When C10H10N4 (space group P-1) is calculated with r2SCAN+rVV10, the C 2p orbital occupancy per atom is 2.7, the occupied C 2p band center relative to the valence band maximum is -5.22 eV, the H 1s orbital occupancy per atom is 0.7, the occupied H 1s band center relative to the valence band maximum is -5.35 eV, the N 2p orbital occupancy per atom is 3.5 and the occupied N 2p band center relative to the valence band maximum is -3.78 eV. When LaYTeS (space group R3m) is calculated with r2SCAN+rVV10, the Te 5p orbital occupancy per atom is 4.5, the mean energy of the filled tellurium 5p states measured from the Fermi level is -3.75 eV, the S 3p orbital occupancy per atom is 4.5 and the mean energy of the filled sulfur 3p states measured from the Fermi level is -5.26 eV. When W2Mn5SiB2 (space group P4/mbm) is calculated with r²SCAN, the B 2p orbital occupancy per atom is 2.7 and the mean energy of the filled boron 2p states measured from the Fermi level is -4.56 eV. We ran r2SCAN+rVV10 on C2H8Cl2CuN4 (space group C2/c) and found that its Cu 3d orbital occupancy per atom is 9.4, its occupied Cu 3d band center relative to the valence band maximum is -2.01 eV, its C 2p orbital occupancy per atom is 3.1, its occupied C 2p band center relative to the valence band maximum is -5.24 eV, its N 2p orbital occupancy per atom is 3.2 and its occupied N 2p band center relative to the valence band maximum is -5.53 eV.